DFT results

Calculations on alpha-TiAu (+2% biaxial strain in the (001) plane, other dimensions held) with PET-OMat-S (machine-learned potential) yield an elastic strain energy of 11.71 meV atom⁻¹ and a mean biaxial stress (tension positive) of 5.259 GPa.
With LDA, we obtain for carbonyl sulphide (space group No. 160) a computed direct band gap of 4.442 eV.
With HSE06, we obtain for SrPdPb3 (space group No. 107) (on the lattice of SrPdSn3) an incompressibility of 83 GPa.
Calculations on Mg3PN3 (space group No. 194) with r²SCAN yield a min. optical phonon freq. at Γ (imag. as negative) of -478.7 cm⁻¹.